Computed values

Compound & Symmetry & Case & Functional & Result & expt. \\
\hline
Na2SiTeO6 & P-1, no. 2 & - & DFT (r2SCAN) & V/N 11.4 Å3/atom & - \\
Ni5GaSb3 & P-6m2 & - & DFT (r2SCAN) & V/N 15.3 Å3/atom & - \\
TaVO2(PO4)2 & P4/n & - & DFT (r2SCAN) & mean surface energy of the equilibrium morphology 0.57 J m-2; largest {hkl} Wulff area fraction 70 %; flatness of the equilibrium crystal shape 4.41; elongation of the equilibrium crystal habit 1; sphericity (Wulff construction) 0.63; 5 nm particle formation energy -2.508 eV per atom & - \\
excess hole in strained rutile-structured SnO2 (ε = −0.8%, 0%) & - & - & HSE with exact exchange tuned to Koopmans' condition for each design & polaron stabilisation energy 0.276 eV; migration energy E_m 0.331 eV; vertical trap depth 1.69 eV; energy left behind after the hole's departure 0.000 eV & - \\
Ba2Rh3In & Cm, no. 8 & - & DFT (r2SCAN) & ρ_calc 7.39 g/cm^3; decomposition energy (negative if stable) 30 meV per atom; cohesive energy per atom 4.11 eV per atom; D(E_F) 0.46 per eV per atom & - \\
BaSrScAlPo5 & Pnma, no. 62 & - & r2SCAN+rVV10 & formation energy from the elements -1.20 eV per atom & - \\
K2VO2(PO4) & P21/m, no. 11 & interstitial O & DFT (r2SCAN) & binding energy for single-O insertion -0.86 eV; lattice volume expansion due to a single oxygen interstitial 35.0 Å^3; change in total cell magnetisation on addition of one oxygen atom 0.00 μ_B & - \\
TlScSe2 & P63/mmc, no. 194 & nonmagnetic calculation & r2SCAN+rVV10 & formation energy from the elements -1.46 eV per atom & - \\
CsCl-type MgHg(111) surface & - & - & DFT (PBE) & surface energy γ 0.60 J m-2 & - \\
La3GdO6 & P3m1, no. 156 & - & DFT (r2SCAN) & ρ_calc 7.01 g/cm^3; decomposition energy (negative if stable) 21 meV per atom; cohesive energy per atom 6.96 eV per atom & - \\
chalcopyrite CuAlS2 & I-42d & - & HSE06+D3 & calculated electronic band gap 3.14 eV & band gap = 3.49 eV (chalcopyrite, 300 K, direct, electroreflectance) \\
CeIr2Si2 & I4/mmm & (001) surface & RPBE & E_ads(N) from RPBE -1.38 eV; E_ads(O) from RPBE -1.99 eV; RPBE adsorption energy difference E_ads(N) − E_ads(O) 0.61 eV & - \\